Task: estimate the RPBE//r2SCAN+rVV10 result for the etch step (*O)3SiF + HF(g) → (*O)2SiF2 + *OH (HF breaking the Si-O back bond, with a neighbouring group of the surface as the proton's relay) on α-cristobalite SiO₂(101) surface with 4.9 NH₂ groups per nm² (cell area 1.63 nm²) (remark: not checked against measurements; the surface is metastable, as it has a lower form).
Answer: E_ads = E(surface + reactant) − E(surface) − E(reactant) -0.43 eV, reaction energy from separated reactants to product 0.00 eV and reaction energy from separated reactants to product at the most favorable site found -0.11 eV